Calculated properties

gas-phase dissociative ionization e⁻ + n-C5H12 → CH3CH2CHCH2CH3⁺ + H + 2 e⁻, parent molecule: pentane
functional: B2GP-PLYP-D3(BJ)//ωB97X-D3(BJ)
remark: this method's mean absolute error is over its lab check's limit
thermochemical threshold energy at 0 K: 11.14 eV

gas-phase dissociative electron attachment e⁻ + MoCl4(OiPr) → MoCl4⁻ + OiPr
functional: PBE0-D3(BJ)//ωB97X-D3(BJ)
remark: not checked against measurements
thermochemical threshold energy at 0 K: -0.37 eV

gas-phase dissociative electron attachment e⁻ + InH2Ph → InHPh + H⁻
functional: r2SCAN-D4//ωB97X-D3(BJ)
remark: not checked against measurements
thermochemical threshold energy at 0 K: 2.25 eV

gas-phase electron-impact dissociative ionization SbO2Br + e⁻ → Br⁺ + SbO2 + 2e⁻
functional: ωB97M-V//ωB97X-D3(BJ)
remark: not checked against measurements
thermochemical threshold energy at 0 K: 13.54 eV

gas-phase ion-pair formation e⁻ + GeH2(NHMe2) → GeH(NHMe2)⁺ + H⁻ + e⁻
functional: ωB97M-V//ωB97X-D3(BJ)
remark: not checked against measurements
thermochemical threshold energy at 0 K: 8.27 eV

gas-phase dissociative electron attachment e⁻ + GaMe(iBu) → Ga(iBu) + CH3⁻
functional: r2SCAN-D4//ωB97X-D3(BJ)
remark: not checked against measurements
thermochemical threshold energy at 0 K: 1.64 eV

gas-phase ion-pair formation e⁻ + WF6(SMe2) → WF6⁻ + Me2S⁺ + e⁻
functional: PBE0-D3(BJ)//ωB97X-D3(BJ)
remark: not checked against measurements
thermochemical threshold energy at 0 K: 5.64 eV

the gas-phase dissociative ionization e⁻ + MgCl(OEt) → MgCl + OEt⁺ (rearranged) + 2 e⁻
functional: B2GP-PLYP-D3(BJ)//ωB97X-D3(BJ)
remark: not checked against measurements
thermochemical threshold energy at 0 K: 10.31 eV

gas-phase DEA pathway of ScCl2(SH) with ScCl2⁻ as the ionic fragment and SH as the neutral fragment
functional: ωB97M-V//ωB97X-D3(BJ)
remark: not checked against measurements
thermochemical threshold energy at 0 K: 2.30 eV

electron-impact fragmentation of WSCl gas into the cation WS⁺ and the atomic anion Cl⁻
functional: r2SCAN-D4//ωB97X-D3(BJ)
remark: not checked against measurements
thermochemical threshold energy at 0 K: 8.75 eV

ionizing electron–La(OH) collision yielding OH⁺ + La + 2e in the gas phase
functional: ωB97M-V//ωB97X-D3(BJ)
remark: not checked against measurements; an atom's spin-orbit lowering may be too small
thermochemical threshold energy at 0 K: 18.37 eV

gas-phase electron-impact dissociative ionization RuBr2(CO) + e⁻ → CO⁺ + RuBr2 + 2e⁻
functional: PBE0-D3(BJ)//ωB97X-D3(BJ)
remark: not checked against measurements
thermochemical threshold energy at 0 K: 15.52 eV